Simulation summary

Ca2ZnNAs (P4/mmm), P substituting for As (P_As), doped with 12.5% phosphorus / OFR2 / DOS within ~0.4 eV of E_F 0.109 states/eV per atom
Al4HfZr2C6 (R3m), In substituting for Al (site 2 of 4), 1 in 16 / optB88-vdW / DOS within ~0.4 eV of E_F 0.146 states/eV per atom
HfNiGe2 (P4/nmm) / r2SCAN+rVV10 / DOS within ~0.4 eV of E_F 0.580 states/eV per atom
Sc2C (P-3m1), B substituting for C, 1 in 9 / TM / DOS within ~0.4 eV of E_F 0.815 states/eV per atom
Ti3Pd5 (P4/mmm), Hf substituting for Pd (Hf_Pd) (next to 9 Pd and 5 Ti), site fraction 1/20 / r2SCAN+SOC / DOS within ~0.4 eV of E_F 0.838 states/eV per atom
Sc6O5 (C2/m), neutral Sc vacancy defect (Vac_Sc) (site 1 of 2), calculated in a cell of 33 atoms / HISS / DOS within ~0.4 eV of E_F 0.360 states/eV per atom
Fe5Co3B4 (Amm2), Ru substituting for Fe (Ru_Fe) (next to 4 B, 5 Co and 6 Fe), site fraction 1/15 / N12 / DOS within ~0.4 eV of E_F 0.922 states/eV per atom / spin polarization around the Fermi energy -26.93 % / total magnetization of the cell 31.9 μ_B / maximum atom-resolved spin moment 1.894 μ_B
LaIrCoP2 (I-4m2), As substituting for P (As_P), doped with 10% arsenic / r2SCAN / DOS within ~0.4 eV of E_F 0.598 states/eV per atom
LaYPd4Al2 (P-6m2) / WC / DOS within ~0.4 eV of E_F 0.550 states/eV per atom
Y8Ge5Sn (I-4), Al substituting for Ge (Al_Ge) (site 1 of 2), doped with 20% aluminum / LDA / DOS within ~0.4 eV of E_F 0.588 states/eV per atom
Ti12NiAl3 (P4/mmm) / HSEsol / DOS within ~0.4 eV of E_F 0.851 states/eV per atom
NpSi2 (C2/c), Ca substituting for Np (Ca_Np), site fraction 1/8 / optPBE-vdW / DOS within ~0.4 eV of E_F 1.570 states/eV per atom / spin polarization around the Fermi energy 8.28 % / total magnetization of the cell 3.918 μ_B / maximum atom-resolved spin moment 3.575 μ_B